First-principles data

a-InGaZnO₄ (6.9 OH/nm²), surface Ga atom (bonded to 4 O, and to F of the adsorbate; 1.8 Å below the adsorbate-free surface's top heavy atom) beside reacted NF3 (split into FNO (with O from the slab, with no bond to the surface), F (on Ga and Zn) and F (on Ga)), surface coverage 0.86 nm⁻² by PBEsol ΔSCF on r²SCAN+rVV10 geometries (remark: its lab check passed, but had no case like this; one small patch, and a learned potential made the glass; the surface is metastable, as it has a lower form; other products may be lower) => core-level Ga 2p3/2 binding-energy shift (relative to the substrate's own line) 0.90 eV